Calculations on Co$_6$TiGe$_6$ [P6/mmm] with PBEsol yield a density of states within about 0.4 eV of the Fermi energy of 0.774 states/eV per atom.
Calculations on V$_3$WSe$_4$Te$_4$ [P3m1] with LDA yield a density of states within about 0.4 eV of the Fermi energy of 0.544 states/eV per atom, a spin polarization near E$_F$ of -16.01 % and a largest local magnetic moment (spin contribution) of 0.814 μ_B.
Calculations on ordered Ge$_{0.75}$Si$_{1.25}$C [Pm] (+1.6% biaxial strain in the (100) plane) with LDA yield a density of states within about 0.4 eV of the Fermi energy of 0.170 states/eV per atom.
With PBEsol, we obtain for NiFe$_3$Na$_3$O$_8$ [R-3m] (remark: doubtful) a density of states within about 0.4 eV of the Fermi energy of 0.549 states/eV per atom, a spin polarization near E$_F$ of -93.90 % and a largest local magnetic moment (spin contribution) of 1.184 μ_B.
Calculations on Mo$_2$WNbS$_8$ [Pmm2] (+4.5% shear strain between [100] and [001]) with r²SCAN+D3(BJ) yield a density of states within about 0.4 eV of the Fermi energy of 0.271 states/eV per atom, a ΔE vs. the undeformed cell of 9.294 meV/atom and a shear stress component of 3.693 GPa.
Calculations on Al$_2$ZnP$_2$I$_2$ [R3m] (at 3 GPa) with rVV10 yield a density of states within about 0.4 eV of the Fermi energy of 0.358 states/eV per atom.
Calculations on MoW$_2$TaS$_8$ [Pmm2] (on the lattice of TaW2MoSe8) with optB88-vdW yield a density of states within about 0.4 eV of the Fermi energy of 0.274 states/eV per atom.
With r²SCAN+SOC, we obtain for Si$_7$Ge$_3$Sn$_4$ [R3m] (at 4.5 GPa) a density of states within about 0.4 eV of the Fermi energy of 0.103 states/eV per atom.
With PBE, we obtain for ordered W$_{0.375}$Mo$_{0.625}$N [P-3m1] (-3% biaxial strain in the (0001) plane) a density of states within about 0.4 eV of the Fermi energy of 0.381 states/eV per atom.
Calculations on PbLa$_4$Sb$_2$ [I-42d] (+2.4% biaxial strain in the (001) plane) with PBE (remark: doubtful: the average over energy may be far from the value at the Fermi level itself, and can even change the other way) yield a density of states within about 0.4 eV of the Fermi energy of 0.880 states/eV per atom.
Calculations on Sn$_2$GePb$_5$ [P3m1] (+1.5% uniaxial strain along [0001]) with PBEsol yield a density of states within about 0.4 eV of the Fermi energy of 0.324 states/eV per atom, a ΔE vs. the undeformed cell of 0.811 meV/atom and a longitudinal stress in uniaxial tension (+) or compression (−) of 0.405 GPa.
With GFN1-xTB (tight binding), we obtain for Si6Ge5Sn [P3m1] (+1% uniaxial strain along [0001]) a density of states within about 0.4 eV of the Fermi energy of 0.101 states/eV per atom.
With PBEsol, we obtain for KYAg10 [P6/mmm] (+1.6% uniaxial strain along [1-100]) a density of states within about 0.4 eV of the Fermi energy of 0.417 states/eV per atom, a ΔE vs. the undeformed cell of 0.991 meV/atom and a longitudinal stress in uniaxial tension (+) or compression (−) of 1.023 GPa.
Calculations on Al$_3$Hf$_3$C$_5$ [P6$_3$/mmc] (+0.5% biaxial strain in the (0001) plane) with PBE yield a density of states within about 0.4 eV of the Fermi energy of 0.084 states/eV per atom, a ΔE vs. the undeformed cell of 0.912 meV/atom and an average in-plane stress (σ$_{xx}$ + σ$_{yy}$)/2 (tensile > 0) of 2.464 GPa.
Calculations on an atomically thin sheet of CuO (on the lattice of SnO) with PBEsol yield a density of states within about 0.4 eV of the Fermi energy of 0.442 states/eV per atom.
With r²SCAN+SOC, we obtain for Re$_3$TiS$_4$Te$_4$ [R3m] a density of states within about 0.4 eV of the Fermi energy of 0.423 states/eV per atom.
With PBE, we obtain for W$_3$TaS$_8$ [Cm] (+1% biaxial strain in the (100) plane) (remark: doubtful) a density of states within about 0.4 eV of the Fermi energy of 0.221 states/eV per atom.
Calculations on Ta$_3$HfSi$_4$ [Pmma] (at 6 GPa) with PW91 yield a density of states within about 0.4 eV of the Fermi energy of 0.393 states/eV per atom.
Calculations on polydymite (Ni$_3$S$_4$) (+1.5% uniaxial strain along [111]) with PBEsol yield a density of states within about 0.4 eV of the Fermi energy of 0.611 states/eV per atom, a ΔE vs. the undeformed cell of 1.361 meV/atom and a longitudinal stress in uniaxial tension (+) or compression (−) of 1.923 GPa.
With SCAN, we obtain for WNbS$_4$ [P-3m1] (remark: doubtful) a density of states within about 0.4 eV of the Fermi energy of 0.340 states/eV per atom.
With PBEsol, we obtain for Nb7Pt6 [R-3m] (on the lattice of Nb7Ni6) a density of states within about 0.4 eV of the Fermi energy of 0.660 states/eV per atom.
Calculations on Al$_6$Ta$_3$Hf$_3$C$_{10}$ [P-3m1] with PBEsol yield a density of states within about 0.4 eV of the Fermi energy of 0.172 states/eV per atom.
With PBE, we obtain for CuAg$_6$Co$_5$ [P3m1] a density of states within about 0.4 eV of the Fermi energy of 0.768 states/eV per atom, a spin polarization near E$_F$ of -61.05 % and a largest local magnetic moment (spin contribution) of 1.858 μ_B.
Calculations on ordered Sn$_{0.5}$Si$_{2.5}$Ge$_2$C [Cm] (+1.6% uniaxial strain along [100]) with PBE yield a density of states within about 0.4 eV of the Fermi energy of 0.071 states/eV per atom, a ΔE vs. the undeformed cell of 1.864 meV/atom and a longitudinal stress in uniaxial tension (+) or compression (−) of 2.054 GPa.
Calculations on As$_2$AlB$_3$N$_6$ [P3m1] (at 8 GPa) with GFN1-xTB (tight binding) yield a density of states within about 0.4 eV of the Fermi energy of 0.225 states/eV per atom.
Calculations on W2MoReTe8 [Pm] with PBE yield a density of states within about 0.4 eV of the Fermi energy of 0.373 states/eV per atom.
With PBE, we obtain for Fe$_8$NiCo$_3$ [Pm-3m] a density of states within about 0.4 eV of the Fermi energy of 0.791 states/eV per atom, a spin polarization near E$_F$ of -62.09 % and a largest local magnetic moment (spin contribution) of 2.790 μ_B.
Calculations on VTi$_2$HfO$_8$ [Pmmm] (+2% uniaxial strain along [001]) with PBEsol (remark: doubtful: the average over energy may be far from the value at the Fermi level itself, and can even change the other way) yield a density of states within about 0.4 eV of the Fermi energy of 0.257 states/eV per atom.
Calculations on Nb2TiVO8 [Pmmm] with LDA (remark: doubtful: the cells may be in different spin or electronic states, so their differences needn't come from the stated change) yield a density of states within about 0.4 eV of the Fermi energy of 0.534 states/eV per atom.
With PBE, we obtain for Ni$_2$Co$_3$Si$_{10}$ [C2/m] (+1.5% shear strain between [010] and [001]) a density of states within about 0.4 eV of the Fermi energy of 0.207 states/eV per atom.
With r²SCAN, we obtain for GaTh [Pnma] (+0.75% uniaxial strain along [001]) a density of states within about 0.4 eV of the Fermi energy of 0.825 states/eV per atom, a ΔE vs. the undeformed cell of 0.474 meV/atom and a longitudinal stress in uniaxial tension (+) or compression (−) of 0.878 GPa.
Calculations on TaHfC$_2$ [Cm] with r²SCAN yield a density of states within about 0.4 eV of the Fermi energy of 0.241 states/eV per atom.